Crystal & Space group & System & Functional & Remark & Result \\
\hline
(1 0 0)-oriented ZrAuCu surface & #107 & 6.8 Å slab & r2SCAN+SOC & doubtful: it includes the strain energy of another functional's geometry & surface energy 1.94 J/m² \\
SiC & #5 & germanium atom occupying a silicon lattice site (site 2 of 3), 1/15 substitution & DFT (r2SCAN) & doubtful: the cells may differ in a second way, such as a distortion that only some of them made, so their differences needn't come from the stated change & density of states within about 0.4 eV of the Fermi level 0.149 states/eV per atom \\
(1 1 0)-oriented NbMnRuIr surface & #216 & 4.4 Å slab & DFT (r2SCAN) & - & work function 4.51 eV \\
(10-11)-oriented AuAg4 surface & #166 & 7.4 Å slab & DFT-PBEsol & - & surface energy 1.17 J/m² \\